First-principles data

crystal; system; functional; remark; E_seg vs. substitutional solute in bulk Cu (E_seg < 0: segregation favored) [eV]
S-doped Σ13 (510)[001] symmetric tilt grain boundary in fcc Cu; replacing Cu at the most compressed boundary site, coverage of one solute atom per 0.98 nm²; r²SCAN; this method missed its lab check; -0.65